First-principles data

ordered Mg0.5Cd0.5S0.25Te0.75 (Cm), (010) slab, film 4.4 angstroms in thickness by HISS => ionization energy 6.63 eV
CdS (R3m), (11-20) surface, 4.1 Å film by GAM => ionization energy 6.14 eV; vs lab value: CdS (phase not stated): ionisation energy = 7.26 eV (photothreshold)
ordered Ba0.5Sr0.5ZnSn (P-3m1), (11-20) slab, film 9.2 angstroms in thickness by r²SCAN+SOC (remark: doubtful: the cells may differ in a second way, such as a distortion that only some of them made, so their differences needn't come from the stated change) => ionization energy 3.20 eV
CuGeAsS (R3m), (11-20) slab, film 7.6 angstroms in thickness by DFT (PBEsol) => ionization energy 5.02 eV